formula; symmetry; system; method; phonon thermal conductivity in the a direction inside one 100 nm grain [W/m·K]; single-grain lattice thermal conductivity κ_l (b axis, 100 nm grain) [W/m·K]; κ_L along c in a single 100 nm grain [W/m·K]
triclinic MgMn₂(PO₄)₂; P1̄, #2; 600 K; r2SCAN+U; 2.1; 2.1; 1.9